Computed values

formula, space group, case, functional, remark, formation enthalpy [eV atom⁻¹]
La2 Mn3 Si4 Zn1, "P-4m2, no. 115", FM state, DFT (PBEsol), -, -0.53
Au2 Ba1 S3 Se1 Si1, "C2, no. 5", "C2 ordered phase, 40% dissimilar pairs", PET-OMat-S (machine-learned potential), -, -0.84
Al1 F6 Rb3, "I4/m, no. 87", -, rSCAN, doubtful: it includes the strain energy of another functional's geometry, -3.43
Co2 Mg3, "P-3m1, no. 164", -, DFT (PBEsol), -, 0.29
Pd1 Pt1 V6, "Pm-3, no. 200", -, DFT (PBEsol), -, -0.31
Ba2 Mn1 O2 S1 Se1 Zn1, "P3m1, no. 156", -, SOGGA, doubtful: it includes the strain energy of another functional's geometry, -1.68
Y2Ag5Si2, P4/mmm, -, HSE06 hybrid DFT, -, -0.22
Pd7Cd, Fm-3m, -, RPA@r2SCAN, -, -0.21
Ce2 Co1 N1 Ni1, "P4/mmm, no. 123", -, DFT (PBEsol), -, -0.57
Na2ZnSiS4, Pc, -, PET-MAD-S 1.6 (machine-learned potential), -, -1.15
Al1 B8 In3, "P6/mmm, no. 191", -, r2SCAN meta-GGA, -, 0.36
B1 Ni3 Sr1, "Imma, no. 74", -, vdW-DF2, -, -0.36
Cr2 Ru1, "P-3m1, no. 164", -, r2SCAN meta-GGA, doubtful, 0.14
As1 Br1 Te1, "P3m1, no. 156", -, DFT-LDA, doubtful: it includes the strain energy of another functional's geometry, -0.38
Cl5 Cs1 Na4, "Immm, no. 71", -, HSE06 hybrid DFT, -, -1.90
Ga5P2AsSb2, I-4m2, -, r2SCAN meta-GGA, -, -0.33
Co2 Ni1 Pd1 Ru4, "Amm2, no. 38", -, DFT (PBEsol), -, 0.18
Au1 C1 N1 O1, "Cmcm, no. 63", -, TPSS, doubtful: it includes the strain energy of another functional's geometry, 0.45
S10 Sn4 V1, "P-3m1, no. 164", -, rev-vdW-DF2, -, -0.57
Au3 In1 Mn1, "P21/m, no. 11", -, r2SCAN+rVV10, doubtful: it includes the strain energy of another functional's geometry, -0.25
H4 O2 Pb2 S1 Se1, "Pc, no. 7", -, mBEEF, doubtful: it includes the strain energy of another functional's geometry, -0.29
Se1 Sn1 Te1, "I212121, no. 24", -, RPA@r2SCAN, -, -0.24
Ag1 In1 O8 S2, "C2/m, no. 12", -, revTPSS, doubtful: it includes the strain energy of another functional's geometry, -1.20
Al2 Au1 Ge1 Sr1, "I4mm, no. 107", -, BEEF-vdW, -, -0.51